Simulation summary

Within HSE06, Ba2GaSbO6 (space group Fm-3m) is found to have a theoretical Eg^dir of 2.14 eV.
LiPt2Zn (space group P4/mmm) was studied in PBEsol, where its room-temperature resistivity equals 3.9 micro-ohm cm.
LiAl2SbO6 (space group R3) was studied in a calculation of effective masses (r2SCAN on HSE06's structure, without spin-orbit coupling), where its smallest principal effective mass of holes equals 2.77 m₀, its hole effective mass in the heaviest direction equals 4.18 m₀, its energy separation between the highest and second-highest valence bands at the VBM k-point equals 0.18 eV, its minimum interband spacing to the next-higher band over near-edge electron states equals 3.77 eV and its minimum splitting between the top two valence bands near the VBM equals 0.04 eV.
Within r2SCAN+U, elpasolite K2NaFeF6 is found to have a mass density of 3.16 g/cc and a formation energy ΔEcp relative to the most competing phases of -37 meV atom⁻¹.
Within r²SCAN, NaCl-type ytterbium monosulfide is found to have a magnetic moment of 0.00 Bohr magnetons per atom.
Within PBE, LiBaAu (space group P-6m2) (wavelength: 530, thickness: 10) is found to have a lowest of the three principal plasma energies of 2.89 eV, an energy width ΔE of the transparent range above the lowest plasmon resonance of 0.27 eV, a reflectance R at λ = 530 nm of 72 %, a localized surface plasmon resonance quality factor −ε1/ε2 at 530 nm of 1.55, a lightness in CIE L*a*b* colour space of 88 and a red–green coordinate a* of 1.
Within linear response in r2SCAN, Nb3B4 (space group Immm) is found to have a dimensionless e-ph coupling constant of 0.35.
SnPo2 (space group P-3m1) was studied in r²SCAN, where its cell volume per atom equals 34.4 Å^3/atom.
Hg3TiMoO2F8 (space group P21) was studied in r2SCAN with independent particles and HSE06's gap, where absorption reaches 1 per μm (remark: by direct transitions alone, 0.05 eV above the indirect gap), where its absorption onset (α = 1 μm⁻¹) equals 3.31 eV.
Cs2SeBr2Cl4 (space group I4/mmm) was studied in r2SCAN+rVV10, where its mass density equals 3.85 g/cc, its formation energy ΔEcp relative to the most competing phases equals 3 meV atom⁻¹ and its cohesive energy equals 2.72 eV per atom.
Within r²SCAN, HfTi2Os3 (space group P4/mmm) is found to have a mass density of 15.13 g/cc, a formation energy ΔEcp relative to the most competing phases of 29 meV atom⁻¹, a cohesive energy of 7.45 eV per atom and a DOS at EF of 0.16 per eV per atom.
Within r2SCAN+rVV10, CsNiTlAs2 (space group Cmcm) (remark: without LO-TO splitting) is found to have a top zone-centre optical mode of 324 cm⁻¹.
IrSnAs (space group F-43m) was studied in r²SCAN, where its cell volume per atom equals 19.8 Å^3/atom.
In4Sn (space group R-3m) was studied in r²SCAN, where its formation energy from the elements equals 0.02 eV per atom.
Within r2SCAN+rVV10, BaCdSiTe4 (space group I-4) is found to have a cell volume per atom of 35.5 Å^3/atom.
Within r2SCAN+rVV10, rubidium hexafluoronickelate(IV) (space group Fm-3m) is found to have a maximum Brillouin figure of merit n⁷p²/(ρv) of 103 10⁻⁹ m² s/kg, a pressure derivative of the average refractive index (dn/dP) of 17.85 10⁻³ per GPa, a largest stress-optical coefficient of 3.9 per TPa and a maximum acousto-optic figure of merit M2 for longitudinal waves of 7.84 10⁻¹⁵ s³/kg.